compound, case, theory, remark, result
GaAs(110) clean surface, "reaction SbH3(g) → SbH2* + H* (dissociative adsorption; SbH2 goes to the Ga atom and H to the As atom) at two bonded surface atoms (bare Ga and bare As), 1.35 nm² cell", transition-state theory on RPBE//r²SCAN+rVV10, r2SCAN+rVV10 missed its lab check on barriers, log10 of the rate in s⁻¹ per unoccupied site for gas-phase reactant at 1 Torr crossing the barrier at 400 °C -4.4; log10 of the rate in s⁻¹ per unoccupied site for gas-phase reactant at 1 Torr crossing the barrier at 550 °C -3.1; log10 of the rate in s⁻¹ per unoccupied site for gas-phase reactant at 1 Torr crossing the barrier at 700 °C -2.2
Si(110) with H termination away from the reaction site, "reaction SiH2Cl2(g) → SiH2Cl* + Cl* (dissociative adsorption) at two top atoms that face each other across a trough (bare Si and bare Si), 1.25 nm² cell", transition-state theory on rev-vdW-DF2//r²SCAN+rVV10, r2SCAN+rVV10 missed its lab check on barriers; a lower path may exist, log10 of the rate in s⁻¹ per unoccupied site for gas-phase reactant at 1 Torr crossing the barrier at 400 °C 2.0; log10 of the rate in s⁻¹ per unoccupied site for gas-phase reactant at 1 Torr crossing the barrier at 600 °C 2.0; log10 of the rate in s⁻¹ per unoccupied site for gas-phase reactant at 1 Torr crossing the barrier at 800 °C 2.0; log10 of the rate in s⁻¹ per unoccupied site for gas-phase reactant at 1 Torr crossing the barrier at 1000 °C 2.0; log10 of the rate constant in s⁻¹ from the adsorbed state at 400 °C 10.5; log10 of the rate constant in s⁻¹ from the adsorbed state at 600 °C 10.7
α-cristobalite SiO2(101) with 4.9 single silanols per nm², "reaction O-Si(SiCl3)Cl2* + NH3 → O-SiCl2(NH2)* + SiHCl3 (co-reactant's ligand exchange; following O-H* + Si2Cl6 → O-Si(SiCl3)Cl2* + HCl; the grafted Si is bonded to one O of the surface; SiCl3 = trichlorosilyl), 1.63 nm² cell", transition-state theory on HSE06-D3(BJ)//r²SCAN+rVV10 with a ωB97M-V cluster correction, r2SCAN+rVV10 missed its lab check on barriers, log10 of the gas-surface reaction rate per available site (s⁻¹) at a reactant partial pressure of 1 Torr and 100 °C -5.2; log10 of the gas-surface reaction rate per available site (s⁻¹) at a reactant partial pressure of 1 Torr and 200 °C -3.9; log10 of the gas-surface reaction rate per available site (s⁻¹) at a reactant partial pressure of 1 Torr and 300 °C -3.0; log10 of the gas-surface reaction rate per available site (s⁻¹) at a reactant partial pressure of 1 Torr and 400 °C -2.4; log10 of the rate constant (s⁻¹) for reaction from the adsorbed state at 100 °C -1.0; log10 of the rate constant (s⁻¹) for reaction from the adsorbed state at 200 °C 1.8
otherwise hydrogen-covered (11-20) face of 4H-SiC, "reaction SiCl3CH3(g) → SiCl2CH3* + Cl* (dissociative adsorption; SiCl2CH3 goes to the C atom and Cl to the Si atom) at two bonded surface atoms (bare Si and bare C), 1.07 nm² cell", transition-state theory on rev-vdW-DF2//r²SCAN+rVV10, r2SCAN+rVV10 missed its lab check on barriers, log10 of the gas-surface reaction rate per available site (s⁻¹) at a reactant partial pressure of 1 Torr and 1100 °C 0.9; log10 of the gas-surface reaction rate per available site (s⁻¹) at a reactant partial pressure of 1 Torr and 1350 °C 0.9; log10 of the gas-surface reaction rate per available site (s⁻¹) at a reactant partial pressure of 1 Torr and 1600 °C 0.9; log10 of the rate constant (s⁻¹) for reaction from the adsorbed state at 1100 °C 9.7; log10 of the rate constant (s⁻¹) for reaction from the adsorbed state at 1350 °C 10.0; log10 of the rate constant (s⁻¹) for reaction from the adsorbed state at 1600 °C 10.2
fluorinated α-Al2O3(0001) with 10.2 F/nm², "ligand transfer F* + BCl3 → Cl* + BFCl2, which hands Cl to a top Al atom (originally bonded to 2 O and 2 F; already with 1 Cl in place of as many F), 1.37 nm² cell", transition-state theory on ωB97M-V//r²SCAN+rVV10, r2SCAN+rVV10 missed its lab check on barriers; a lower path may exist; the saddle may be that of another motion; the starting surface has a lower form, "base-10 logarithm of the forward rate per unoccupied site in s⁻¹, from the gas at 1 Torr, 150 °C -23.6; base-10 logarithm of the forward rate per unoccupied site in s⁻¹, from the gas at 1 Torr, 250 °C -19.0; base-10 logarithm of the forward rate per unoccupied site in s⁻¹, from the gas at 1 Torr, 350 °C -15.8; log10 of the rate constant (s⁻¹) from the adsorbed state at 150 °C -17.0; log10 of the rate constant (s⁻¹) from the adsorbed state at 250 °C -11.4; log10 of the rate constant (s⁻¹) from the adsorbed state at 350 °C -7.6"
"Ge(111), with one F on each top Ge atom", "etch step (*Ge)3GeF + NH3(g) → (*Ge)3Ge(NH2) + HF(g) (NH3 replacing F), 1.25 nm² cell", transition-state theory on RPBE//r²SCAN+rVV10, r2SCAN+rVV10 missed its lab check on barriers; the products lie above the transition state; the saddle may be that of another motion, "base-10 logarithm of the forward rate per unoccupied site in s⁻¹, from the gas at 1 Torr, 250 °C -1.1; base-10 logarithm of the forward rate per unoccupied site in s⁻¹, from the gas at 1 Torr, 600 °C 0.1; base-10 logarithm of the forward rate constant in s⁻¹ at 25 °C, with an intermediate as the initial state 5.8"
"hydroxylated β-Ga2O3(010) surface (5.8 terminal OH nm⁻², 5.8 bridging OH nm⁻²)", "reaction O-ZnMe* + H2O → O-Zn(OH)* + CH4 (co-reactant's ligand exchange; following O-H* + ZnMe2 → O-ZnMe* + CH4; the grafted Zn is bonded to one O and two OH of the surface), 1.37 nm² cell", transition-state theory on RPBE//r²SCAN+rVV10, r2SCAN+rVV10 missed its lab check on barriers, log10 of the rate in s⁻¹ per unoccupied site for gas-phase reactant at 1 Torr crossing the barrier at 100 °C -13.1; log10 of the rate in s⁻¹ per unoccupied site for gas-phase reactant at 1 Torr crossing the barrier at 200 °C -10.1; log10 of the rate in s⁻¹ per unoccupied site for gas-phase reactant at 1 Torr crossing the barrier at 300 °C -8.1; log10 of the rate in s⁻¹ per unoccupied site for gas-phase reactant at 1 Torr crossing the barrier at 400 °C -6.7
β-Si3N4(10-10) with surface group densities of 4.5 nm⁻² for NH2 and 4.5 nm⁻² for NH, "etch step (*N)2SiF2 + HF(g) → (*N)SiF3 + *NH (HF breaking the Si-N back bond, with a neighbouring group of the surface as the proton's relay; once the site has reacted with 1 HF), 1.32 nm² cell", transition-state theory on RPBE//r²SCAN+rVV10, r2SCAN+rVV10 missed its lab check on barriers, log10 of the forward rate per vacant site (s⁻¹) from the gas at a reactant partial pressure of 1 Torr and 250 °C -6.5; log10 of the forward rate per vacant site (s⁻¹) from the gas at a reactant partial pressure of 1 Torr and 600 °C -2.7; log10 of the rate constant in s⁻¹ for reaction from the adsorbed state at 25 °C -12.6; log10 of the rate constant in s⁻¹ for reaction from the adsorbed state at 250 °C -1.8; log10 of the rate constant in s⁻¹ for reaction from the adsorbed state at 600 °C 4.0